First-principles data

Calculations on thermal ALD of RuSi with RuF5 as the first precursor and SiCl4 then H2 as co-reactants on the Ru/Si-terminated (110) face of CsCl-structured RuSi (doses: 10 Pa for 2 s then 100 Pa for 10 s then 100 Pa for 10 s, with 5 s purges) with a mean-field microkinetic model on rev-vdW-DF2 (worse than guessing on published processes) (remark: this model missed its lab check; saturation is unsure, as dense layers rebuild the surface; by-products leave only because the model's crowding weakens their binding; self-limited growth, off the film's composition; the outcome rests on a by-product's vapour pressure, which is very unsure) yield a net per-cycle Ru growth at 100 °C of 0.50 atoms/nm² and a net per-cycle Si growth at 100 °C of 0.00 atoms/nm².
With transition-state theory on HSE06-D3(BJ)//r²SCAN+rVV10, we obtain for the reaction H* + H* → H2(g) (recombinative desorption) at neighbouring atoms of two dimers in one row (Ge-H and Ge-H) on Ge(001)-(2×1) with no spectator adsorbates around the reaction site (periodic surface cell, 2.56 nm²) (remark: r2SCAN+rVV10 missed its lab check on barriers) a log₁₀ of the first-order rate constant for barrier crossing at 300 °C, in s⁻¹ of -0.1, a log₁₀ of the first-order rate constant for barrier crossing at 400 °C, in s⁻¹ of 1.9 and a log₁₀ of the first-order rate constant for barrier crossing at 500 °C, in s⁻¹ of 3.4.
With hybrid DFT (HSE06), we obtain for the nitrogen-antimony pair (N_i–Sb_Si) in Si (charge +1, spin 1/2, about Cs symmetry, nucleus: Si with 4 Si at 2.36 to 2.37 Å, 9.54 Å from the atom with the most spin) (remark: sensitive to the k-mesh; the isotropic part lacks core polarization) an isotropic hyperfine constant a(²⁹Si) of -9.85 MHz and an axial spin-dipolar term b of the ²⁹Si A-tensor (A∥ = a_iso + 2b) of -1.16 MHz.
With RPBE//rev-vdW-DF2, we obtain for the H-transfer step from adsorbed HCOOH to the Mo(321) surface, HCOOH* → HCOO* + H* (remark: not checked against measurements) a reaction energy E_rxn, non-interacting separate adsorbates of -1.48 eV.
With hybrid DFT (HSE06), we obtain for As on Si's site next to interstitial H in alpha-quartz SiO2 (space group P3221) (net spin 1 μB at charge -1 and 0 μB at charge -2, in a metastable form at charge -2) (remark: it has rearranged away from the named sites; one charge is never the lowest (negative U); the pair isn't bound at some charges; such energies were too low in their lab check) a vertical electron photoionization energy of the defect in charge state -2 of 2.00 eV and a vertical emission energy for radiative capture of a hole by the defect in charge state -2 of 5.82 eV.
Calculations on gaseous Sn(vinyl)2 (name: divinyltin) with ωB97X-D3(BJ) yield a tin–carbon distance (centre to ligand) of 2.156 Å and a θ(C–Sn–C) of 96 degrees.
With DFT (PBEsol), we obtain for (Ta, N) co-substituted perovskite SrTiO3 (1 Ta on Ti sites and 1 N on O sites per 8 formula units) (zero-stress geometry in P1, lowest-energy atomic arrangement found, axes chosen so that a_pc ≤ b_pc ≤ c_pc) (remark: the same calculation in r2SCAN+rVV10 missed its lab check; the cell is polar, so this may be a frozen ferroelectric's response; omits the quantum motion that keeps real SrTiO3 non-polar) a frequency of the a-polarised soft phonon of 40 cm^-1, a wavenumber of the soft transverse optical phonon polarised along b of 40 cm^-1, a soft-mode wavenumber along c of 119 cm^-1, a proportion of the ionic dielectric response along a arising from the soft phonon of 0.13, a proportion of the ionic dielectric response along b arising from the soft phonon of 0.20 and a relative contribution of the soft mode to the lattice dielectric constant along c of 0.19.
With HSE06-D3(BJ)//r²SCAN+rVV10, we obtain for the etch reaction SnF4(s) + 2 HNMe2(g) → SnF2(NMe2)2(g) + 2 HF(g) of SnF4(s) (space group I4/mmm) (remark: only r2SCAN+rVV10 has a lab check's verdict) an overall reaction energy, normalised to the number of atoms removed of 2.42 eV.
With RPBE//rev-vdW-DF2, we obtain for the reaction 4 AlH3(N(CH3)3)(g) + NiCp(NO)(g) → NiAl3(s) + AlCp(g) + 4 N(CH3)3(g) + 7/2 H2(g) + NH3(g) + H2O(g) (remark: this method missed its lab check, putting depositions too far uphill) an electronic reaction energy ΔE_r of -4.78 eV, a free energy change of the reaction at 200 °C, 1 bar of each gas of -7.86 eV, a free energy change of the reaction at 300 °C, 1 bar of each gas of -8.54 eV and a free energy change of the reaction at 400 °C, 1 bar of each gas of -9.22 eV.
With DFT (PBEsol), we obtain for GaN in the flat-layer P6_3/mmc-type hexagonal structure (planarity imposed), 45.8% of cation sites occupied by Sc (0 GPa, Ga26Sc22N48 quasirandom supercell, single configuration) (remark: not checked against measurements) a total energy difference with respect to the wurtzite phase of 92.9 meV per formula unit.
Calculations on Cl_O in amorphous In-Zn oxide (In:Zn = 1:2) (on a host O site, original nearest neighbours Zn (1.96 Å), Zn (2.03 Å), In (2.06 Å) and In (2.46 Å)) with DFT (r2SCAN) (remark: a learned potential made the glass; not checked against measurements; one site in one model; a lower form of another sort isn't counted) yield an energy of reaction of ½Cl2 with the oxygen vacancy of charge 0 to give a filled site of charge +1 (Fermi level at the bottom of the conduction band, negative if energetically favourable) of -1.82 eV and an energy of reaction of ½Cl2 with the oxygen vacancy of charge +2 to give a filled site of charge +1 (Fermi level at the bottom of the conduction band, negative if energetically favourable) of -3.43 eV.
Calculations on Ir(CH2CHCH2)(CO)* → Ir(CH2CHCH2)* + CO* on Ir(211) with rev-vdW-DF2 (remark: this method missed its lab check) yield an E_a from the adsorbed reactant of 0.61 eV.
With DFT (r2SCAN), we obtain for an N vacancy near the interface of SiO2 on Si3N4 (depth 5.8 Å in a-Si3N4 from interface 1, site with 3 Si bonds, Fermi level at the a-Si3N4 valence-band maximum, referenced to N2 molecules) (remark: one site in one model; probably a metastable form; not checked against measurements) a defect formation energy in charge state -1 of 4.87 eV.
With r²SCAN ΔSCF on r²SCAN+rVV10 geometries, we obtain for a Si atom (bonded to 3 C and N) of intact adsorbed SiMe3(NMe2) on bare β-Si3N4 (0001) surface (θ = 0.67 nm⁻²) (remark: its lab check passed, but had no case like this; the surface is metastable, as it has a lower form; at best metastable, as a reacted form is lower) a Si 2p3/2 core ionization energy (relative to the vacuum level of the surface with no adsorbate, calibrated using one experimental peak) of 107.01 eV, a Si 2p3/2 binding energy shift relative to the substrate peak of 0.20 eV, an initial-state contribution to the Si 2p3/2 core-level shift relative to the substrate peak of -0.11 eV and a final-state (screening) contribution to the Si 2p3/2 binding energy shift from the substrate line of 0.31 eV.
With r²SCAN-D4//ωB97X-D3(BJ), we obtain for gaseous RhOCl⁻ (quartet, anion of: chlorooxorhodium) (remark: the doublet is spin-contaminated, so the true gap may differ much) a doublet–quartet electronic energy gap (E_D − E_Q) of 0.16 eV.
Calculations on the reaction Si2H6(g) → SiH3* + SiH3* (dissociative adsorption) at the two atoms of one dimer (bare Ge and bare Ge) on 2×1-reconstructed Si(001), otherwise H-terminated (periodic surface cell, 2.36 nm²) with transition-state theory on ωB97M-V//r²SCAN+rVV10 (remark: r2SCAN+rVV10 missed its lab check on barriers) yield a log10 of the rate coefficient in s⁻¹ for crossing the barrier out of the adsorbed state at 800 °C of 7.7 and a log10 of the rate coefficient in s⁻¹ for crossing the barrier out of the adsorbed state at 1000 °C of 8.4.
With r²SCAN+rVV10, we obtain for Ca-Si co-doped wurtzite AlN with 16.7% Ca and 16.7% Si on the cation sites ((0001) film, -1% epitaxial strain, one Al32Ca8Si8N48 SQS supercell, single-domain state) an unrelaxed-ion elastic constant C33 of 444 GPa.
With r²SCAN+rVV10, we obtain for BCl3 adsorbed on a bare RuAl(110) slab (adsorbed as the whole molecule, 1.00 per square nanometre) (remark: at best metastable, as a reacted form is lower in r2SCAN+rVV10) a surface distortion energy of 0.06 eV, a ΔE_def of the adsorbate of 0.01 eV, an adsorbate-surface interaction energy E_int at the adsorbed geometry of -0.92 eV, a nonlocal dispersion contribution to the adsorption energy of -0.34 eV, a zero-point energy change upon adsorption (ΔZPE) of 0.02 eV and a highest-frequency harmonic mode of the adsorbate of 968 cm^-1.
With self-consistent HSE06 on r²SCAN+rVV10 geometries, we obtain for a wurtzite AlN(0001) film sandwiched between two Pt(111) electrodes under short-circuit boundary conditions (t_FE = 8 cation layers, Pt (FCC) strained to match the FE, single domain, abrupt metal/FE interfaces) (remark: not checked against measurements; an electrode reconstructed; a hybrid is unreliable in the metal) an electric field in the film perpendicular to the interfaces (positive in the polarisation direction) of -0.6 MV/cm.
With RPBE ΔSCF on r²SCAN+rVV10 geometries, we obtain for a C atom (bonded to H, 2 C and Ru, and to Ru of the surface) of intact adsorbed RuCp2 on Ru(0001)-(2×2) with 0.25 ML of O in hcp sites (θ = 0.99 nm⁻²) (remark: its lab check passed, but had no case like this) a C 1s BE (vs. E_F, one-point calibration to experiment) of 284.56 eV.
Calculations on the acid-hydrolytic rupture of the Si–N linkage of Si(OH)3-NHSiH3 (a molecular model of silicon nitride) by H3O⁺ in aqueous media (3 extra explicit H2O, [etchant] = 1 M, associative pathway) with ωB97M-V/C-PCM//B3LYP-D4 (remark: this method missed its lab check; the change with temperature is unreliable; ωB97M-V's Si-N barriers are far below those from measured etch rates) yield a log10 of the per-bond transition state theory rate in s⁻¹ at 80 °C in 1 M etchant of 4.7 and a log10 of the per-bond transition state theory rate in s⁻¹ at 160 °C in 1 M etchant of 4.2.
With scalar-relativistic CCSD(T), we obtain for the Si + Cd system (two neutral atoms in free space) (head-on impact, CM-frame energies, lowest electronic state obtained) (remark: not checked against measurements) a minimum approach distance at an energy of 1 eV of 1.996 Å, a minimum approach distance at an energy of 3 eV of 1.827 Å, a minimum approach distance at an energy of 10 eV of 1.566 Å, a minimum approach distance at an energy of 30 eV of 1.294 Å, a minimum approach distance at an energy of 100 eV of 1.016 Å and a minimum approach distance at an energy of 300 eV of 0.787 Å.
Calculations on a Si dangling bond with mixed back-bonding (two C, one N) near nitrided-SiO2-covered 4H-SiC(11-20) (0.6 Å into the 4H-SiC from interface 2, total charge 0, reaction: Si• + NH3 → Si-NH2 + H) with r²SCAN+rVV10 (remark: one path at one site in one model; the bonds that change differ from those named; not checked against measurements) yield an energy barrier from the initial state to the transition state of 1.70 eV, a reverse activation energy of 0.57 eV and a reaction energy of 1.14 eV.
Calculations on the NH2⁻ + Ga(NH2) fragmentation channel in DEA to gaseous Ga(NH2)2 with ωB97M-V//ωB97X-D3(BJ) (remark: not checked against measurements) yield a thermodynamic energy threshold E_thr at 0 K of 0.89 eV.
With HISS, we obtain for oxygen interstitial defect in amorphous In-Ga-Zn oxide of metal composition In:Ga:Zn = 1:2:1 (site hosting a peroxide anion at net defect charge 0, cation–O distances 1.89 Å (Ga) and 2.09 Å (Zn) for one atom, 2.03 Å (Zn) and 2.16 Å (In) for the other) (remark: a learned potential made the glass; not checked against measurements, and a related check on crystals missed; one site in one model) a (0/2−) defect level below the bottom of the conduction band of 1.49 eV and a (0/2−) defect level above the top of the valence band of 2.31 eV.
With r²SCAN+rVV10 on rescaled rev-vdW-DF2 geometries, we obtain for subsurface interstitial H under the Al-terminated γ-TiAl(110) surface (indices of the four-atom cell, 1.5 H atoms/nm², most stable site 2.15 to 4.3 Å deep) (remark: the same calculation in rev-vdW-DF2 missed its lab check on pure metals; the slab may have a lower magnetic state) a dissolution energy of hydrogen (reference: 0.5 H2 gas, negative means exothermic) of 0.22 eV and a relative energy vs. surface H of 0.81 eV.
With r²SCAN+rVV10, we obtain for H-adsorbed InP(110) (θ = 8.2 H/nm², initially adsorbate-free surface) (1.47 nm^2 surface supercell) a number of severed backbonds in the slab cell of 0.0.
Calculations on gaseous Mo(CO)5(N2) (name: pentacarbonyl(dinitrogen)molybdenum) with ωB97X-D3(BJ) yield a zero-point energy of 1.361 eV.
Calculations on the reaction P-O + H2 → P-H + H-O of one molecule with one P-O bond in P-doped silica glass (PSG, atomic P/Si = 1/8, Si32P4O74 supercell) (at one 1.55 Å bond picked as typical, with the attacked P bonded to 4 O, and the leaving O to 1 P and 1 Si at an angle of 145° to the bond, before the molecule comes) with r²SCAN+rVV10 (remark: the glass is a bond-switching model) yield a Bader charge on the attacked P atom of 3.76 e and a partial charge (Bader) on the leaving O of -1.60 e.
With r²SCAN + SOC + Boltzmann transport with a constant mean free path, we obtain for thallium telluride (TlTe) (space group I4/mcm, #140) (geometry optimized at the r²SCAN level) (remark: the same calculation in r2SCAN missed its lab check; without dispersion, so weakly bound layers or chains may lie too far apart; so anisotropic that a polycrystal's value can lie far from the mean) a single-band carrier concentration at 295 K from the absolute value of the mean R_H of 0.318 ×10²² cm⁻³ and a Hall mobility per nanometre of carrier mean free path (T = 295 K) of 3.27 cm²/Vs.
With hybrid DFT (HSE06), we obtain for a bismuth-on-tin substitution in inverse spinel Zn2SnO4 (space group P4_122, #91) (remark: a charge may not be stable; this method missed its lab check on levels) a zero-phonon line for hole capture in charge state 0 of 2.51 eV, a Franck-Condon shift d_FC for capture of a hole by a center of charge 0 of 1.11 eV, an average vibrational quantum for hole capture by a center of charge 0 of 62 meV, a lower bound on the Huang–Rhys factor S for hole capture in charge state 0 of 17.9, a classical NMP hole-capture barrier (initial charge state 0) of 0.44 eV and an emission peak energy for radiative hole capture in charge state 0 of 1.40 eV.
With DFT (r2SCAN), we obtain for an O atom (bonded to 3 Ga; 3.93 Å from the defect) at interstitial H (charge +1; as a hydroxyl; nearest metals Ga at 2.3 Å, Ga at 2.5 Å, In at 3.2 Å, Ga at 3.4 Å and In at 3.5 Å) in a-InGaZnO4 model prepared by cooling at 270 K/ps (remark: such values missed their lab check; a learned potential made the glass; includes a lasting rearrangement of the glass) a C_Q(¹⁷O) of 6.34 MHz and an EFG asymmetry parameter η of 0.13.